{"formula": "tetragonal perovskite strontium hafnate", "case": "Mg_Hf defect, 1 in every 8 substituted", "xc": "DFT-r2SCAN", "total magnetic moment per cell [μB]": 2, "maximum local spin moment [μB]": 0.247}
{"formula": "scandium(III) sulfide", "sg": "R-3", "case": "Sc_i^{0} defect, supercell of 30 atoms", "xc": "DFT-r2SCAN", "remark": "doubtful", "total magnetic moment per cell [μB]": 0.127, "maximum local spin moment [μB]": 0.040}